Relaxed structures from a DFT study of Cd on Al's site at the Al core of the 30° Shockley partial in AlSb (F-43m)

They can include metastable forms and reference structures, such as a clean host or a free molecule. Learned potentials proposed many of the starting structures, and made any amorphous part.

The defect in the dipole's cell (Al287CdSb288, net moment 1 μB), relaxed in r2SCAN:
576
Lattice="23.3494 -21.4254 1.0394 22.1577 21.4254 -0.9375 0 0 17.4789" pbc="T T T"
Sb 13.613 10.251 -0.405
Al 16.16 11.123 -0.26
Al 31.292 11.141 -0.326
Sb 18.732 6.682 -0.213
Sb 26.309 6.668 -0.174
Al 21.261 7.564 -0.174
Al 28.821 7.558 -0.228
Sb 21.231 10.237 -0.192
Sb 28.789 10.228 -0.238
Al 23.755 11.123 -0.184
Sb 16.189 13.798 -0.238
Al 18.722 14.7 -0.16
Al 26.273 14.688 -0.18
Sb 23.87 3.104 -0.087
Al 18.803 4.011 -0.138
Al 26.382 3.996 -0.108
Sb 23.756 13.798 -0.149
Sb 18.819 17.378 -0.057
Sb 26.301 17.363 -0.099
Al 24.001 0.433 0.047
Al 16.576 0.459 0.049
Al 21.345 18.281 -0.033
Sb 14.12 -0.487 0.136
Al 14.142 -3.168 0.298
Al 29.248 -3.126 0.266
Sb 34.476 -3.909 0.403
Al 11.684 -6.866 0.5
Al 34.449 -6.613 0.513
Sb 11.713 -4.237 0.507
Sb 9.136 -7.63 0.642
Al 6.645 -3.152 0.771
Al 37.054 -3.077 0.909
Sb 6.698 -0.458 0.931
Al 4.248 0.485 1.042
Sb 44.881 -0.459 1.155
Al 42.374 0.45 1.209
Sb 37.193 -0.402 1.344
Sb 4.61 3.142 1.318
Al 7.178 4.013 1.392
Sb 7.239 6.692 1.493
Al 37.575 4.103 1.629
Sb 37.617 6.76 1.662
Al 9.791 7.55 1.7
Sb 12.441 3.074 1.825
Sb 35.074 3.26 1.822
Al 32.581 7.627 1.818
Sb 32.566 10.285 1.837
Al 12.347 11.174 1.756
Sb 14.912 6.682 1.866
Sb 30.092 6.68 1.947
Sb 17.435 10.236 1.935
Sb 10.437 -0.669 1.996
Al 14.969 4.006 1.952
Al 30.153 4.005 2.022
Sb 22.528 6.669 2.019
Al 17.452 7.562 1.96
Al 25.048 7.555 2.012
Sb 25.014 10.228 1.996
Al 19.966 11.128 1.991
Al 27.531 11.114 1.956
Sb 19.981 13.805 2.026
Sb 27.523 13.785 1.987
Al 22.508 14.697 2.047
Sb 32.744 -0.457 2.145
Sb 20.079 3.111 2.069
Sb 27.65 3.106 2.08
Al 22.601 3.998 2.087
Sb 22.574 17.373 2.143
Al 25.092 18.281 2.117
Sb 25.3 -0.461 2.229
Al 20.243 0.445 2.248
Al 27.809 0.434 2.199
Sb 17.734 -0.449 2.294
Al 12.822 0.449 2.253
Sb 20.399 -18.296 2.392
Al 22.92 -17.391 2.354
Sb 22.991 -14.715 2.439
Al 25.52 -13.824 2.45
Al 22.988 -6.689 2.45
Sb 22.921 -4.016 2.379
Al 17.876 -3.121 2.404
Al 25.441 -3.131 2.388
Al 17.974 -13.799 2.507
Sb 17.976 -11.129 2.533
Sb 25.546 -11.147 2.481
Al 28.079 -10.262 2.528
Al 20.493 -10.246 2.484
Sb 20.468 -7.573 2.466
Sb 28.071 -7.584 2.499
Al 15.419 -6.704 2.55
Sb 15.376 -4.03 2.499
Sb 30.563 -4.014 2.479
Al 33.096 -3.09 2.52
Al 30.606 -6.692 2.577
Al 10.401 -3.283 2.618
Al 35.066 0.713 2.614
Sb 33.168 -11.178 2.687
Al 12.934 -10.284 2.676
Sb 12.92 -7.623 2.711
Sb 35.719 -7.554 2.734
Al 7.874 -6.758 2.842
Sb 7.889 -4.093 2.904
Al 38.272 -6.702 2.969
Al 8.162 0.458 3
Sb 38.33 -4.022 3.076
Al 40.892 -3.146 3.164
Sb 3.074 -0.46 3.232
Al 0.578 0.458 3.289
Sb 41.148 -0.473 3.388
Al 38.652 0.403 3.482
Sb 8.502 3.084 3.56
Sb 38.804 3.105 3.749
Al 11.079 3.913 3.941
Sb 11.076 6.616 3.915
Al 36.364 7.622 3.867
Al 33.867 4.18 4.018
Sb 33.829 6.819 4.004
Al 13.611 7.554 4.027
Sb 13.613 10.248 3.968
Al 31.308 11.138 4.044
Al 28.832 7.567 4.137
Sb 28.797 10.239 4.131
Al 16.155 11.131 4.104
Sb 16.177 13.814 4.128
Sb 16.257 3.112 4.178
Sb 31.428 3.105 4.188
Al 18.794 3.995 4.235
Sb 18.729 6.666 4.158
Sb 26.32 6.671 4.195
Al 21.256 7.558 4.196
Sb 21.234 10.233 4.176
Al 23.758 11.124 4.185
Sb 23.771 13.8 4.218
Al 18.716 14.697 4.213
Al 26.29 14.696 4.188
Sb 23.877 3.108 4.282
Al 26.388 3.997 4.26
Sb 18.779 17.375 4.312
Sb 26.353 17.376 4.267
Al 21.314 18.278 4.335
Sb 21.542 -0.453 4.423
Sb 29.025 -0.464 4.425
Al 16.409 0.45 4.445
Al 24.048 0.439 4.409
Al 31.525 0.409 4.355
Sb 24.164 -18.29 4.534
Al 26.701 -17.386 4.549
Al 19.147 -17.396 4.594
Sb 26.781 -14.71 4.638
Al 21.732 -13.821 4.632
Sb 24.257 -7.58 4.642
Sb 19.145 -4.017 4.585
Sb 26.729 -4.025 4.589
Al 21.654 -3.124 4.553
Al 29.257 -3.129 4.631
Sb 13.879 -0.469 4.563
Sb 19.214 -14.716 4.672
Al 29.321 -13.824 4.707
Sb 21.75 -11.144 4.665
Sb 29.36 -11.141 4.727
Al 16.719 -10.251 4.73
Al 24.275 -10.256 4.662
Sb 16.696 -7.582 4.719
Al 19.207 -6.689 4.653
Al 26.787 -6.699 4.67
Al 14.098 -3.138 4.673
Sb 14.212 -11.151 4.83
Al 31.902 -10.253 4.847
Sb 31.918 -7.558 4.787
Sb 34.482 -3.909 4.774
Al 11.624 -6.693 4.878
Al 34.455 -6.616 4.885
Sb 11.59 -3.996 4.892
Sb 9.13 -7.619 5.014
Al 6.716 -3.156 5.136
Al 37.07 -3.108 5.247
Sb 6.973 -0.473 5.239
Al 35.119 0.715 5.238
Al 4.442 0.455 5.371
Sb 44.821 -0.463 5.555
Al 42.324 0.449 5.628
Sb 37.435 -0.477 5.697
Sb 4.64 3.127 5.676
Al 7.196 4.003 5.741
Sb 7.249 6.685 5.85
Al 37.61 4.088 5.952
Sb 37.63 6.748 6.024
Sb 35.123 3.231 6.142
Al 9.796 7.549 6.062
Al 12.346 11.174 6.128
Sb 12.4 3.047 6.217
Sb 14.899 6.661 6.24
Al 32.582 7.623 6.218
Sb 32.566 10.283 6.221
Al 14.946 3.98 6.33
Sb 30.09 6.682 6.318
Al 17.443 7.547 6.324
Sb 17.434 10.221 6.29
Al 27.528 11.11 6.325
Sb 20.083 3.113 6.438
Al 30.153 4.006 6.353
Sb 22.529 6.671 6.388
Al 25.049 7.555 6.378
Sb 25.012 10.227 6.367
Al 19.964 11.12 6.357
Sb 19.987 13.796 6.389
Sb 27.516 13.78 6.363
Al 22.513 14.694 6.409
Sb 32.972 -0.396 6.497
Sb 27.651 3.106 6.451
Al 22.603 3.999 6.454
Sb 22.583 17.371 6.489
Al 25.101 18.285 6.465
Sb 17.761 -0.455 6.595
Sb 25.288 -0.461 6.624
Al 20.262 0.446 6.58
Al 27.795 0.434 6.604
Al 22.909 -17.389 6.729
Sb 22.919 -4.017 6.75
Sb 20.386 -18.296 6.765
Sb 22.987 -14.712 6.81
Al 25.514 -13.815 6.822
Sb 20.466 -7.573 6.841
Al 22.987 -6.69 6.821
Sb 15.378 -4.036 6.84
Sb 30.589 -3.992 6.843
Al 17.877 -3.125 6.759
Al 25.438 -3.133 6.751
Al 12.666 0.43 6.805
Al 17.98 -13.799 6.872
Sb 17.978 -11.129 6.907
Sb 25.547 -11.139 6.85
Al 28.082 -10.253 6.901
Al 20.494 -10.246 6.856
Sb 28.081 -7.573 6.868
Al 15.425 -6.708 6.905
Al 30.619 -6.676 6.947
Al 33.127 -3.054 6.891
Al 12.932 -10.285 7.012
Sb 12.922 -7.626 7.006
Sb 33.168 -11.181 7.055
Sb 35.713 -7.554 7.11
Al 7.867 -6.766 7.222
Al 10.375 -3.278 7.195
Sb 7.866 -4.106 7.313
Al 38.266 -6.707 7.35
Sb 38.312 -4.025 7.436
Al 40.872 -3.142 7.547
Sb 3.125 -0.454 7.526
Al 0.626 0.458 7.612
Al 8 0.486 7.555
Sb 10.37 -0.661 7.809
Sb 41.066 -0.461 7.813
Al 38.568 0.48 7.932
Sb 8.462 3.113 7.951
Sb 38.791 3.153 8.129
Al 36.365 7.626 8.224
Al 11.055 3.926 8.323
Sb 11.065 6.623 8.287
Sb 13.612 10.244 8.336
Al 33.877 4.045 8.359
Sb 33.862 6.721 8.367
Al 13.604 7.554 8.397
Al 31.291 11.141 8.411
Sb 16.277 3.114 8.545
Sb 18.731 6.682 8.529
Al 28.822 7.556 8.506
Sb 21.229 10.237 8.549
Sb 28.789 10.227 8.501
Al 16.162 11.109 8.462
Sb 16.196 13.778 8.479
Sb 31.399 3.134 8.553
Al 18.802 4.012 8.602
Al 26.383 3.996 8.627
Sb 26.309 6.668 8.566
Al 21.259 7.564 8.565
Al 23.753 11.123 8.555
Sb 23.755 13.798 8.592
Al 18.725 14.693 8.573
Al 26.272 14.688 8.56
Sb 26.301 17.364 8.643
Al 31.653 0.477 8.661
Sb 23.871 3.104 8.652
Sb 18.818 17.37 8.659
Al 21.346 18.277 8.69
Sb 21.492 -0.454 8.801
Sb 29.134 -0.453 8.773
Al 24.004 0.433 8.785
Al 16.574 0.459 8.788
Sb 24.177 -18.291 8.893
Al 26.713 -17.389 8.905
Sb 26.725 -4.017 8.949
Al 21.645 -3.124 8.923
Sb 14.119 -0.487 8.875
Al 19.154 -17.391 8.973
Sb 19.215 -14.713 9.044
Sb 26.785 -14.713 8.998
Al 21.733 -13.82 9.005
Sb 21.753 -11.143 9.035
Al 24.277 -10.254 9.033
Sb 24.262 -7.578 9.01
Al 19.195 -6.686 9.024
Al 26.79 -6.694 9.036
Sb 19.131 -4.013 8.957
Al 14.141 -3.167 9.039
Al 29.25 -3.127 8.981
Al 29.327 -13.836 9.07
Sb 29.36 -11.151 9.094
Al 16.708 -10.25 9.099
Sb 16.679 -7.578 9.092
Sb 14.19 -11.131 9.196
Al 31.9 -10.258 9.217
Sb 31.912 -7.563 9.158
Al 11.683 -6.865 9.24
Sb 11.712 -4.236 9.248
Sb 34.461 -3.91 9.157
Al 34.448 -6.618 9.265
Sb 9.135 -7.63 9.382
Al 6.644 -3.151 9.512
Al 37.05 -3.122 9.629
Sb 6.697 -0.458 9.671
Al 4.247 0.484 9.782
Sb 44.9 -0.465 9.901
Al 42.399 0.442 9.972
Sb 37.266 -0.447 10.093
Sb 4.608 3.141 10.057
Al 7.176 4.011 10.131
Sb 7.237 6.689 10.233
Al 37.608 4.104 10.35
Sb 37.623 6.76 10.392
Al 9.789 7.546 10.439
Al 32.582 7.625 10.545
Al 12.344 11.174 10.495
Sb 12.441 3.074 10.564
Sb 35.098 3.272 10.587
Sb 14.911 6.683 10.607
Sb 32.567 10.283 10.572
Sb 10.436 -0.668 10.735
Al 14.969 4.007 10.692
Al 30.148 4.01 10.748
Sb 30.092 6.684 10.684
Al 17.448 7.57 10.7
Al 25.045 7.557 10.75
Sb 17.429 10.245 10.675
Sb 25.012 10.23 10.737
Al 19.961 11.132 10.731
Al 27.528 11.115 10.693
Sb 27.52 13.786 10.727
Sb 20.077 3.113 10.81
Sb 27.649 3.105 10.816
Al 22.598 3.999 10.824
Sb 22.526 6.671 10.759
Sb 19.976 13.808 10.769
Al 22.503 14.697 10.787
Al 27.816 0.434 10.93
Sb 22.562 17.374 10.879
Al 25.083 18.28 10.855
Sb 25.305 -0.461 10.964
Sb 32.779 -0.465 10.95
Sb 17.732 -0.449 11.032
Al 12.821 0.449 10.992
Al 20.24 0.446 10.985
Sb 20.407 -18.3 11.13
Al 22.925 -17.392 11.094
Sb 22.925 -4.015 11.115
Al 17.877 -3.121 11.143
Al 25.446 -3.131 11.12
Sb 22.992 -14.716 11.179
Al 17.98 -13.797 11.243
Al 25.519 -13.826 11.189
Sb 25.543 -11.149 11.22
Al 20.495 -10.245 11.222
Sb 20.469 -7.573 11.204
Sb 28.064 -7.588 11.237
Al 22.99 -6.688 11.187
Sb 15.377 -4.029 11.238
Sb 30.522 -4.019 11.199
Al 35.138 0.702 11.235
Sb 17.978 -11.128 11.271
Al 28.075 -10.266 11.267
Al 15.42 -6.704 11.289
Al 30.597 -6.7 11.317
Al 33.052 -3.133 11.278
Sb 33.165 -11.184 11.428
Al 12.934 -10.284 11.414
Sb 12.92 -7.622 11.45
Al 10.399 -3.282 11.359
Sb 35.72 -7.559 11.478
Al 7.872 -6.756 11.581
Sb 7.887 -4.092 11.645
Al 38.286 -6.719 11.681
Sb 38.367 -4.078 11.724
Al 8.161 0.458 11.74
Al 40.882 -3.172 11.878
Sb 3.079 -0.462 11.976
Al 0.584 0.453 12.038
Sb 41.153 -0.491 12.134
Al 38.683 0.448 12.231
Sb 8.502 3.083 12.301
Sb 38.831 3.138 12.479
Al 36.37 7.62 12.6
Al 11.079 3.913 12.682
Sb 11.076 6.616 12.655
Sb 33.828 6.833 12.738
Sb 13.612 10.252 12.708
Al 33.836 4.199 12.752
Al 13.61 7.558 12.768
Al 16.151 11.148 12.848
Al 31.306 11.141 12.778
Sb 16.256 3.114 12.918
Sb 31.405 3.122 12.93
Sb 18.725 6.674 12.899
Sb 26.317 6.672 12.932
Al 21.254 7.562 12.936
Al 28.829 7.57 12.873
Sb 21.229 10.237 12.917
Sb 28.796 10.241 12.868
Al 23.754 11.126 12.925
Sb 16.166 13.829 12.875
Al 26.286 14.696 12.928
Sb 23.874 3.107 13.018
Al 18.793 4.001 12.975
Al 26.384 3.999 12.994
Sb 23.765 13.803 12.959
Al 18.706 14.704 12.955
Sb 26.344 17.376 13.008
Al 24.042 0.437 13.14
Al 31.5 0.435 13.113
Sb 18.762 17.381 13.053
Al 21.298 18.275 13.074
Sb 21.538 -0.455 13.158
Sb 29.015 -0.468 13.163
Al 16.409 0.451 13.185
Sb 24.163 -18.294 13.275
Al 19.173 -17.379 13.332
Al 26.699 -17.391 13.29
Sb 19.148 -4.018 13.324
Sb 26.721 -4.025 13.329
Al 21.658 -3.125 13.291
Sb 13.88 -0.468 13.302
Sb 19.221 -14.704 13.413
Sb 26.775 -14.717 13.378
Al 21.739 -13.815 13.373
Al 29.313 -13.835 13.447
Sb 21.751 -11.139 13.405
Al 24.276 -10.254 13.402
Sb 24.256 -7.58 13.382
Al 19.208 -6.689 13.391
Al 26.785 -6.7 13.41
Al 14.098 -3.138 13.412
Al 29.248 -3.135 13.372
Sb 29.345 -11.157 13.466
Al 16.72 -10.25 13.468
Sb 16.696 -7.582 13.458
Sb 31.888 -7.592 13.526
Sb 34.354 -3.972 13.483
Sb 14.213 -11.152 13.567
Al 31.883 -10.276 13.586
Al 11.624 -6.693 13.617
Al 34.411 -6.639 13.616
Sb 11.591 -3.996 13.631
Sb 9.129 -7.617 13.751
Al 6.71 -3.156 13.876
Cd 37.002 -3.158 13.971
Sb 6.975 -0.474 13.981
Al 4.445 0.453 14.114
Al 35.07 0.754 14.169
Sb 44.817 -0.466 14.299
Sb 37.409 -0.398 14.402
Al 42.317 0.444 14.374
Sb 4.64 3.126 14.417
Al 7.196 4.003 14.482
Sb 7.249 6.684 14.59
Al 37.618 4.09 14.689
Sb 37.626 6.751 14.763
Al 9.797 7.55 14.803
Sb 35.096 3.296 14.886
Al 12.346 11.188 14.865
Sb 12.401 3.049 14.957
Sb 14.9 6.665 14.981
Al 32.575 7.635 14.954
Sb 17.427 10.236 15.038
Sb 32.564 10.291 14.956
Al 14.947 3.983 15.071
Al 30.134 4.018 15.102
Sb 22.529 6.671 15.126
Sb 30.084 6.691 15.056
Al 17.44 7.559 15.068
Al 25.049 7.555 15.117
Sb 25.012 10.227 15.105
Al 19.96 11.126 15.099
Al 27.528 11.11 15.065
Sb 19.98 13.803 15.131
Sb 27.516 13.78 15.102
Sb 32.913 -0.424 15.246
Sb 20.084 3.113 15.176
Sb 27.638 3.106 15.188
Al 22.604 3.999 15.193
Al 22.507 14.697 15.152
Sb 22.569 17.374 15.234
Al 25.091 18.284 15.207
Sb 17.762 -0.455 15.334
Al 20.262 0.445 15.318
Al 27.768 0.434 15.335
Sb 25.269 -0.465 15.356
Sb 20.386 -18.298 15.508
Al 22.909 -17.391 15.47
Sb 22.919 -4.018 15.492
Al 17.879 -3.126 15.497
Al 25.439 -3.134 15.497
Al 12.667 0.431 15.545
Sb 22.986 -14.714 15.551
Al 17.98 -13.796 15.612
Al 25.513 -13.818 15.562
Sb 17.977 -11.127 15.647
Sb 25.543 -11.141 15.591
Al 28.077 -10.257 15.641
Al 20.494 -10.245 15.596
Sb 20.466 -7.573 15.581
Sb 28.073 -7.578 15.61
Al 15.425 -6.709 15.644
Al 22.986 -6.691 15.562
Sb 15.379 -4.036 15.579
Sb 30.554 -3.997 15.599
Al 33.097 -3.097 15.617
Sb 12.923 -7.627 15.744
Al 30.61 -6.682 15.685
Sb 33.17 -11.18 15.794
Al 12.934 -10.287 15.751
Sb 35.716 -7.542 15.84
Al 10.374 -3.278 15.934
Al 7.867 -6.767 15.96
Al 38.269 -6.673 16.109
Sb 7.866 -4.107 16.051
Sb 38.355 -4.016 16.265
Al 40.871 -3.145 16.312
Sb 3.124 -0.455 16.267
Al 8.002 0.486 16.296
Al 0.624 0.457 16.351
Sb 10.371 -0.661 16.549
Sb 41.01 -0.45 16.538
Al 38.508 0.544 16.669
Sb 8.464 3.114 16.692
Sb 38.788 3.196 16.889
Sb 11.066 6.626 17.028
Al 36.363 7.625 16.97
Al 11.056 3.928 17.064
Al 33.846 4.08 17.121
Sb 33.849 6.746 17.105
Al 13.605 7.559 17.137
Sb 16.279 3.114 17.284
Sb 31.381 3.135 17.289
Al 31.589 0.473 17.399
Sb 21.49 -0.455 17.54
Sb 29.087 -0.456 17.502
Sb 24.176 -18.292 17.635
Al 26.712 -17.389 17.645
Al 19.155 -17.377 17.712
Sb 26.785 -14.713 17.738
Al 21.735 -13.815 17.745
Sb 19.13 -4.013 17.697
Sb 26.723 -4.019 17.702
Al 21.644 -3.125 17.663
Sb 19.216 -14.702 17.785
Al 29.327 -13.835 17.809
Sb 29.36 -11.15 17.834
Sb 21.753 -11.14 17.775
Al 24.277 -10.253 17.774
Al 16.707 -10.25 17.84
Sb 16.679 -7.578 17.832
Sb 24.261 -7.578 17.752
Al 19.194 -6.687 17.764
Al 26.789 -6.694 17.779
Sb 14.19 -11.132 17.937
Sb 31.913 -7.561 17.896
Al 31.9 -10.256 17.953
